Simulation summary

Formula & Symmetry & Functional & V/N [A^3/atom] \\
\hline
CdZnSn$_2$GeTe$_5$ & R3m, #160 & r²SCANh & 31.5 \\